| Crystal | Functional | Remark | Activation energy from the adsorbed reactant [eV] |
|---|---|---|---|
| the reaction Rh(CH2CHCH2)(CO)* → Rh(CH2CHCH2)* + CO* on Rh(100) | r2SCAN+rVV10//rev-vdW-DF2 | the same calculation in rev-vdW-DF2 missed its lab check | 0.17 |